DFT results

compound & functional & remark & result \\
\hline
junction between In$_{0.0625}$Al$_{0.75}$Ga$_{0.1875}$As$_{0.75}$P$_{0.25}$ and gallium arsenide grown on GaAs(001) & HSE06 with spin–orbit coupling & - & conduction band offset ΔE$_c$ (positive if lower in In$_{0.0625}$Al$_{0.75}$Ga$_{0.1875}$As$_{0.75}$P$_{0.25}$) -0.134 eV; valence band offset ΔE$_v$ (positive if lower in GaAs) -0.515 eV; calculated band gap of In$_{0.0625}$Al$_{0.75}$Ga$_{0.1875}$As$_{0.75}$P$_{0.25}$ 1.953 eV; calculated band gap of GaAs 1.304 eV \\
In0.1875Ga0.8125As0.9375P0.0625/Al0.6875Ga0.3125As0.6875P0.3125 on GaAs(001) & HSE06 with spin–orbit coupling & - & conduction band offset ΔE$_c$ (positive if lower in In$_{0.1875}$Ga$_{0.8125}$As$_{0.9375}$P$_{0.0625}$) 0.265 eV; valence band offset ΔE$_v$ (positive if lower in Al$_{0.6875}$Ga$_{0.3125}$As$_{0.6875}$P$_{0.3125}$) 0.526 eV; calculated band gap of In$_{0.1875}$Ga$_{0.8125}$As$_{0.9375}$P$_{0.0625}$ 1.110 eV; calculated band gap of Al$_{0.6875}$Ga$_{0.3125}$As$_{0.6875}$P$_{0.3125}$ 1.901 eV \\
junction between LaY$_{0.25}$Al$_{0.75}$O$_3$ and CaSn$_{0.75}$Hf$_{0.25}$O$_3$ grown on SrTiO$_3$(001) & a dielectric-dependent hybrid with spin–orbit coupling & this method failed a lab check: barrier for electrons & conduction band offset ΔE$_c$ (positive if lower in LaY0.25Al0.75O3) -1.155 eV \\
junction between In$_{0.125}$Al$_{0.625}$Ga$_{0.25}$N and Ga$_{0.625}$Al$_{0.375}$N grown on GaN(0001) & HSE06 with spin–orbit coupling & - & conduction band offset ΔE$_c$ (positive if lower in In$_{0.125}$Al$_{0.625}$Ga$_{0.25}$N) 0.081 eV; calculated band gap of In$_{0.125}$Al$_{0.625}$Ga$_{0.25}$N 3.817 eV; calculated band gap of Ga0.625Al0.375N 3.881 eV \\
junction between Hg$_{0.25}$Zn$_{0.25}$Mg$_{0.5}$S and Hg$_{0.125}$Mg$_{0.875}$S$_{0.9375}$Te$_{0.0625}$ grown on GaAs(001) & HSE06 with spin–orbit coupling & - & conduction band offset ΔE$_c$ (positive if lower in Hg$_{0.25}$Zn$_{0.25}$Mg$_{0.5}$S) 0.268 eV; valence band offset ΔE$_v$ (positive if lower in Hg$_{0.125}$Mg$_{0.875}$S$_{0.9375}$Te$_{0.0625}$) -0.118 eV; calculated band gap of Hg$_{0.25}$Zn$_{0.25}$Mg$_{0.5}$S 2.727 eV; calculated band gap of Hg$_{0.125}$Mg$_{0.875}$S$_{0.9375}$Te$_{0.0625}$ 2.877 eV \\
junction between Ga$_{0.3125}$Al$_{0.6875}$P and aluminum phosphide grown on GaP(110) & HSE06 with spin–orbit coupling & - & conduction band offset ΔE$_c$ (positive if lower in Ga0.3125Al0.6875P) -0.186 eV; valence band offset ΔE$_v$ (positive if lower in AlP) 0.185 eV; calculated band gap of Ga0.3125Al0.6875P 2.195 eV; calculated band gap of AlP 2.193 eV \\
junction between Ga$_{0.4375}$Al$_{0.5625}$Sb and InSb$_{0.1875}$As$_{0.8125}$ grown on GaSb(001) & HSE06 with spin–orbit coupling & - & conduction band offset ΔE$_c$ (positive if lower in Ga0.4375Al0.5625Sb) -1.279 eV; valence band offset ΔE$_v$ (positive if lower in InSb0.1875As0.8125) 0.158 eV; calculated band gap of Ga0.4375Al0.5625Sb 1.232 eV; calculated band gap of InSb0.1875As0.8125 0.111 eV \\
junction between Sr$_{0.5}$Ba$_{0.5}$TiO$_3$ and SrSn$_{0.5}$Hf$_{0.5}$O$_3$ grown on LaScO$_3$(001) & a dielectric-dependent hybrid with spin–orbit coupling & this method failed a lab check: barrier for electrons & conduction band offset ΔE$_c$ (positive if lower in Sr0.5Ba0.5TiO3) 2.569 eV \\
junction between Ga$_{0.4375}$Al$_{0.5625}$N and gallium nitride grown on GaN(0001) & HSE06 with spin–orbit coupling & - & conduction band offset ΔE$_c$ (positive if lower in Ga0.4375Al0.5625N) -0.648 eV; calculated band gap of Ga0.4375Al0.5625N 4.217 eV; calculated band gap of GaN 3.223 eV \\
junction between Ga$_{0.5}$In$_{0.5}$P and Hg$_{0.4375}$Zn$_{0.5625}$S$_{0.9375}$Te$_{0.0625}$ grown on Ge(110) & HSE06 with spin–orbit coupling & this method failed a lab check: barrier for electrons & conduction band offset ΔE$_c$ (positive if lower in Ga0.5In0.5P) -0.841 eV \\
junction between GaP$_{0.0625}$As$_{0.9375}$ and GaP$_{0.1875}$As$_{0.8125}$ grown on GaAs(001) & HSE06 with spin–orbit coupling & - & conduction band offset ΔE$_c$ (positive if lower in GaP0.0625As0.9375) 0.065 eV; valence band offset ΔE$_v$ (positive if lower in GaP0.1875As0.8125) 0.040 eV; calculated band gap of GaP0.0625As0.9375 1.354 eV; calculated band gap of GaP0.1875As0.8125 1.459 eV \\
junction between In$_{0.25}$Al$_{0.3125}$Ga$_{0.4375}$As$_{0.6875}$Sb$_{0.3125}$ and indium phosphide grown on InP(110) & HSE06 with spin–orbit coupling & - & conduction band offset ΔE$_c$ (positive if lower in In$_{0.25}$Al$_{0.3125}$Ga$_{0.4375}$As$_{0.6875}$Sb$_{0.3125}$) -0.247 eV; valence band offset ΔE$_v$ (positive if lower in InP) 0.643 eV; calculated band gap of In$_{0.25}$Al$_{0.3125}$Ga$_{0.4375}$As$_{0.6875}$Sb$_{0.3125}$ 0.988 eV; calculated band gap of InP 1.384 eV \\